DFT results

* Al12Mo (space group Im-3, cubic): r²SCAN density 3.26 g/cm³, energy above competing phases 15 meV/atom, cohesive energy 3.86 eV/atom, states at Fermi level 0.27 per eV per atom [measured: density 3.28 g/cm³ (pycnometric)]
* Ni2STe (space group R3m, rhombohedral): r²SCAN+rVV10 density 7.13 g/cm³, energy above competing phases 69 meV/atom, cohesive energy 4.15 eV/atom, states at Fermi level 0.52 per eV per atom
* AlCrGeSe5 (space group P21/c): r²SCAN+rVV10 density 4.13 g/cm³, energy above competing phases 37 meV/atom, cohesive energy 3.79 eV/atom
* Sb3Sr3Y (space group P2_1/m, monoclinic), spin polarisation off: r²SCAN density 4.52 g/cm³, cohesive energy 3.67 eV/atom
* F6RbRu2 (space group R-3m, rhombohedral): r²SCAN density 4.74 g/cm³, energy above competing phases 120 meV/atom, cohesive energy 4.07 eV/atom, states at Fermi level 0.16 per eV per atom
* CoCuO4V (space group R3, rhombohedral): r²SCAN+U+rVV10 density 4.17 g/cm³, energy above competing phases 46 meV/atom
* BaCrMoTe4 (space group P-1, triclinic): r²SCAN density 5.50 g/cm³, energy above competing phases 69 meV/atom, cohesive energy 3.70 eV/atom, states at Fermi level 0.15 per eV per atom
* Ni3PdSb3 (space group Pmn2_1, orthorhombic): r²SCAN+rVV10 density 9.12 g/cm³, energy above competing phases 20 meV/atom, cohesive energy 4.21 eV/atom, states at Fermi level 0.48 per eV per atom
* Mn2TeSe (space group P-6m2): r²SCAN density 5.95 g/cm³, energy above competing phases 61 meV/atom, cohesive energy 3.53 eV/atom
* BCo2Fe (space group Cmcm, orthorhombic): r²SCAN density 8.07 g/cm³, energy above competing phases 63 meV/atom, cohesive energy 5.27 eV/atom, states at Fermi level 0.63 per eV per atom
* CO2Ti4 (space group C2/c, monoclinic): r²SCAN+rVV10 density 5.14 g/cm³, energy above competing phases 75 meV/atom, cohesive energy 6.68 eV/atom, states at Fermi level 0.53 per eV per atom
* Be4MoTi (space group P6_3/mmc, hexagonal): r²SCAN density 4.68 g/cm³, energy above competing phases 30 meV/atom, cohesive energy 4.51 eV/atom, states at Fermi level 0.38 per eV per atom
* FeCoAl3 (space group P3m1): r²SCAN density 4.60 g/cm³, energy above competing phases 130 meV/atom, cohesive energy 4.27 eV/atom, states at Fermi level 0.82 per eV per atom
* NO3P2ScTh3 (space group Imm2, orthorhombic): r²SCAN density 7.63 g/cm³, energy above competing phases 142 meV/atom, cohesive energy 6.95 eV/atom
* GeMn2Ni2Sb (space group I-42d, tetragonal): r²SCAN density 7.40 g/cm³, energy above competing phases 58 meV/atom, cohesive energy 4.00 eV/atom, states at Fermi level 0.40 per eV per atom
* CoIrMnSi (space group F-43m, cubic): r²SCAN density 10.93 g/cm³, cohesive energy 5.23 eV/atom, states at Fermi level 0.515 per eV per atom
* FeSe (space group P4/nmm): r²SCAN density 5.02 g/cm³, cohesive energy 4.01 eV/atom [measured: density 6.7 g/cm³ (300 K), cohesive energy 707 kJ/mol (heats of formation)]
* AlLi2Mn2NiO8 (space group C2/m, monoclinic): r²SCAN density 4.28 g/cm³, energy above competing phases 1 meV/atom, cohesive energy 5.11 eV/atom
* CCr8Ga4N3 (space group P6_3/mmc, hexagonal): r²SCAN density 6.62 g/cm³, energy above competing phases 21 meV/atom, cohesive energy 4.20 eV/atom, states at Fermi level 0.34 per eV per atom
* WNiP (space group P-62m): GGA-PBEsol density 12.55 g/cm³, energy above competing phases 2 meV/atom, states at Fermi level 0.78 per eV per atom
* AsSbZr (space group P2/m, monoclinic): r²SCAN density 6.40 g/cm³, energy above competing phases 71 meV/atom, cohesive energy 4.52 eV/atom, states at Fermi level 0.35 per eV per atom
* BiGeSe4 (space group P-1, triclinic): r²SCAN+rVV10 density 5.87 g/cm³, energy above competing phases 34 meV/atom, cohesive energy 3.20 eV/atom
* CCuFe (space group R-3m, rhombohedral): r²SCAN density 6.00 g/cm³, energy above competing phases 257 meV/atom, cohesive energy 5.13 eV/atom, states at Fermi level 0.38 per eV per atom
* BiCu5Y2 (space group Pmm2, orthorhombic): r²SCAN density 7.84 g/cm³, energy above competing phases 73 meV/atom, cohesive energy 4.10 eV/atom, states at Fermi level 0.44 per eV per atom